Simulation summary

Task: estimate the r2SCAN+rVV10 result for tetragonal Hf₄Bi₃Te (hafnium bismuth telluride) in P4mm, No. 99.
Answer: bulk modulus 47 GPa

Q: What does r2SCAN give for monoclinic Ga₂TeS₂(010) in Cc, No. 9?
A: The surface energy is 0.44 J/m².